Computed values

baddeleyite-type hafnium oxide, C-vacancy pair (C_O–v_O), charge -2, on the O site with 4 Hf at 2.14 to 2.25 Å, atom: Hf with 5 O at 2.08 to 2.23 Å and 1 C at 2.12 Å, 2.1 Å from the defect / DFT-r2SCAN / Hf Bader charge q (ground state): 2.30 e / Δq_Bader(Hf) relative to the pristine bulk: -0.35 e
non-crystalline HfO2 confined between the (001) faces of two Ti3AlC electrodes, Hf atom (bonded to 8 O at 2.03 to 2.73 Å; 5.3 Å into the amorphous HfO2 from the electrode's outer plane) in a stack / DFT-r2SCAN (remark: one small model of the interface; the stack's own moments are left out) / q_Bader(Hf) in the ground state: 2.69 e
dried amorphous SiO2, with strained, exposed Si and 1.4 free OH per nm², Hf atom (bonded to 3 N and 5 C, and to O of the surface) of intact adsorbed HfCp(NMe2)3, coverage 0.69 per nm² / r2SCAN on r2SCAN+rVV10 geometries (remark: one small patch, and a learned potential made the glass; the surface is metastable, as it has a lower form; partly dissociated, with a bond stretched by over 18%) / ground-state q_Bader(Hf): 2.32 e / final-state Bader charge of Hf, including the core-hole charge: 2.27 e / change in adsorbate Bader electron population from the ground state to the core-hole state (overestimates electron transfer): 0.22
HfZrO4 (space group Pc), vacancy of O next to a vacancy of O, polar orthorhombic phase, Hf and Zr in alternate (001) planes, charge 0, on the O site with 2 Hf at 2.12 to 2.24 Å and 2 Zr at 2.15 to 2.26 Å, atom: Hf with 5 O at 2.07 to 2.18 Å, 2.1 Å from the defect / DFT-r2SCAN (remark: the vacancy's electrons may be shared out unevenly) / Hf Bader charge q (ground state): 2.14 e / Δq_Bader(Hf) relative to the pristine bulk: -0.52 e
Si(100)-(2×1), with one OH and one H on each dimer, and every OH on the same side of the row, Hf atom (bonded to 4 Cl, and to 2 O of the surface) of intact adsorbed HfCl4, coverage 0.85 per nm² / r2SCAN on r2SCAN+rVV10 geometries (remark: less sure, as electrons probably drifted into a level that the hole pulls down) / final-state Bader charge of Hf, including the core-hole charge: 2.44 e / change in adsorbate Bader electron population from the ground state to the core-hole state (overestimates electron transfer): 0.22
clean TiN(100) slab, Hf atom (bonded to 4 I, and to N of the surface) of intact adsorbed HfI4, coverage 0.86 per nm² / r2SCAN on r2SCAN+rVV10 geometries / ground-state q_Bader(Hf): 1.86 e / final-state Bader charge of Hf, including the core-hole charge: 1.44 e / change in adsorbate Bader electron population from the ground state to the core-hole state (overestimates electron transfer): 1.20
hydroxylated α-Al2O3 (0001) facet with bridge-bonded OH at a surface concentration of 15.3/nm², Hf atom (in C9H24HfN3; bonded to 3 N, and to 3 O of the surface) of the adsorbed product of the step O-H* + Hf(NEtMe)4 → O-Hf(NEtMe)3* + HNEtMe, coverage 0.73 per nm² / r2SCAN on r2SCAN+rVV10 geometries (remark: the product may have lower forms) / ground-state q_Bader(Hf): 2.50 e / final-state Bader charge of Hf, including the core-hole charge: 2.52 e / change in adsorbate Bader electron population from the ground state to the core-hole state (overestimates electron transfer): 0.26